First-principles data

compound & space group & case & method & E_surf [J/m2] \\
\hline
IrPtSi2 & P21/m & (001) surface, 18.1 Å film & PBEsol & 2.16 \\